Bi$_{2}$PtAuO$_{7}$ in Imma, orthorhombic by r2SCAN meta-GGA (remark: the magnetic order is undecided) → maximum local magnetic moment 0.40 Bohr magnetons, μ_0M_s 0.08 T, magnitude of the spin polarization at the Fermi level 95 %, energy gain of the FM state over the most stable alternative spin configuration 4 meV per magnetic atom
Li$_{2}$Cd$_{3}$GeTe$_{4}$S$_{2}$ in P1, triclinic by r2SCAN meta-GGA → total magnetic moment per atom 0.00 μ_B/atom